formula, system, method, remark, Ec − ε(1+/1-) [eV]
low-density amorphous InGaZnO4 (4.75 g/cm³) with one O atom replaced by F, "O site with Ga–O = 1.86 Å and Zn–O = 1.96, 2.00, 2.07 Å before defect formation", HSE06 (relaxed in HSE06), a learned potential made the glass; not checked against measurements; one site in one model, -0.37